Computed values

The neutral V_Mg defect (site 2 of 2) in trigonal ordered Mg2Sn0.5Si0.5O4 (P3m1, No. 156) (supercell size: 42 atoms) was studied in HSE, where its average outward relaxation of the first-neighbor shell around the defect equals 0.144 angstrom and its displacement d_max of the most displaced host atom equals 0.180 angstrom.
The P_Te defect (site 1 of 2) in rhombohedral Y8GeAs3Te4 (R-3m, No. 166) (1 out of 8) was studied in r²SCAN, where its ΔE_sub equals -0.06 eV.
Within N12, monoclinic indium tantalate(001) surface (C2/m, No. 12) (6.6 Å thick) is found to have a valence band maximum below the vacuum level of 7.93 eV.
rhombohedral In2Ni2Mg3(10-11) surface (R-3m, No. 166) (11.5 Å thick) was studied in BEEF-vdW, where its near-Fermi-level density of states (DOS, window half-width ≈ 0.2 eV) equals 0.478 states/eV per atom.
In substituting for Ni in L10 NiFe (P4/mmm) (1 in 16) was studied in r²SCAN, where its near-Fermi-level density of states (DOS, window half-width ≈ 0.4 eV) equals 0.606 states/eV per atom, its spin polarisation near the Fermi level equals -52.68 % and its largest atomic spin magnetic moment equals 2.943 Bohr magnetons.
Within mTASK, the P_S defect (next to 1 Cu and 3 Rh) in rhombohedral Cu3Rh3S8 (R-3m, No. 166) (dopant: P, 3.12%) is found to have a near-Fermi-level density of states (DOS, window half-width ≈ 0.4 eV) of 0.541 states/eV per atom.
Within r2SCAN+rVV10, monoclinic Al3Co3VNb2Li3 (Cc, No. 9) is found to have a ΔE_f of -0.13 eV/atom.
Within r²SCAN, tetragonal GaAl5IrCa (P4mm, No. 99) is found to have a crystal density of 4.816 g/cc, a mean nearest-neighbour distance of 2.590 angstrom, a unit-cell edge length a of 4.204 angstrom, a lattice parameter c of 8.526 angstrom, a mean bond length at the Ga site for 5-fold coordination of 2.606 angstrom and a mean bond length at the Al site for 5-fold coordination of 2.634 angstrom.
The N_O defect in tetragonal ordered Mg0.25Cd0.25Zn0.5O (I-4, No. 82) (1 out of 16) was studied in r²SCAN, where its ΔE_sub equals 4.94 eV.
Within HSE, the (001) surface of Ca2WO5 (C2) (10.7 Å film) is found to have a theoretical bandgap energy of 5.11 eV.
A neutral Pd vacancy (site 4 of 5) in NbPd12Sn3 (P4/mmm) (32-atom cell) was studied in GGA-PBEsol, where its near-Fermi-level density of states (DOS, window half-width ≈ 0.4 eV) equals 0.395 states/eV per atom.
Sb substituting for Ge in MnCo2Ge (Fm-3m) (1 in 8) was studied in GGA-PBEsol, where its near-Fermi-level density of states (DOS, window half-width ≈ 0.4 eV) equals 0.405 states/eV per atom, its spin polarisation near the Fermi level equals 53.59 %, its total spin moment m_s of the cell equals 41 Bohr magnetons and its largest atomic spin magnetic moment equals 3.073 Bohr magnetons.